Compound, Case, Functional, Remark, Result
antipolar orthorhombic (Pbca) ZrO2 with C on 3.12% of the anion sites and compensating vacancies on 3.12% of the O sites, "stress-free, Zr32C2O60 cell", r²SCAN+rVV10, -, effective coordination number of zirconium 6.6; mean bond length at Zr sites 2.152 Å; effective coordination number of oxygen 3.4; mean bond length at O sites 2.149 Å; effective coordination number of carbon 3.9; mean bond length at C sites 2.176 Å
C-substituted perovskite SrZrO3 (1 C on Zr sites per 8 formula units), "cell and ions fully relaxed at 0 GPa, P1", r²SCAN+rVV10, not checked against measurements, Zr effective coordination number 5.6; largest zirconium shift from the ideal position 0.15 Å; average distance from C to its bonded neighbors 1.293 Å; shortest C bond length 1.288 Å; C effective coordination number 3; largest carbon shift from the ideal position 1.18 Å